Within ωB97M-V/SMD//B3LYP-D4 with no outer waters, the [Ta(HPO4)(OH)4(H2O)]⁻ anion in water (octahedral, singlet, ligand bound by 1 phosphoryl O, protonated at phosphoryl O; ligand, in any protonation state: phosphate) is found to have a Wiberg bond order from Ta to the ligand's phosphoryl O of 0.68, a Ta–OH Wiberg bond index (min) of 0.72, a highest Wiberg bond index (WBI) between Ta and a hydroxide ligand of 0.93 and a Wiberg bond index between tantalum and the aqua ligand of 0.31.